Simulation summary

* LaAuO3 (P21/m): DFT-HSE06 computed band gap 3.34 eV
* NiSi3P4 (I-42m): DFT-HSE06 computed band gap 0.91 eV
* sodium calcium chloride Na4CaCl6 (Cmcm): DFT-HSE06 computed band gap 6.41 eV
* intermetallic Ag2Au8Al (C2/m): DFT-r2SCAN computed band gap 0.00 eV
* AgMgGe2O6 (C2/c): DFT-HSE06 computed band gap 1.96 eV
* potassium silver titanium sulfide K2Ag2TiS4 (C222): DFT-HSE06 computed band gap 2.42 eV
* Na4FeRhO6 (C2): DFT-HSE06 computed band gap 1.13 eV
* CeSe2Br2 (P-1): DFT-HSE06 computed band gap 1.47 eV